compound; symmetry; method; ⟨ħω_p⟩ [eV]
Pa14Ni8Cu42Al; P-6; r²SCAN, from the Fermi surface; 0.99